bare GaN(10-10), etch step PF3(g) → F (on 1 Ga) + PF2 (on 1 Ga and 1 N), with the surface's Ga-N formed, and Ga-N parted (PF3 breaking its P-F bond), 0.99 nm² cell by r²SCAN+rVV10 (remark: the saddle covers only a later part of the step; charges from the smooth valence density) -> Bader charge Q$_{B}$ (reacting Ga, TS) 1.59 e, Bader charge Q$_{B}$ (reacting N, TS) -1.84 e, Bader charge Q$_{B}$ (reacting P, TS) 2.90 e, Bader charge Q$_{B}$ (reacting F, TS) -0.81 e
clean GaAs(110), etch step *GaCl + Cl2(g) → *GaCl-Cl + Cl (on 1 As), where Cl is shared with Ga (Cl2 splitting its Cl-Cl bond; once the site has reacted with 1 Cl2), lateral cell size: 1.35 nm² by r²SCAN+rVV10 (remark: the molecule first splits at other atoms; the saddle covers only a later part of the step; charges from the smooth valence density) -> Bader charge Q$_{B}$ (reacting Ga, TS) 1.07 e, Bader charge Q$_{B}$ (reacting As, TS) -0.06 e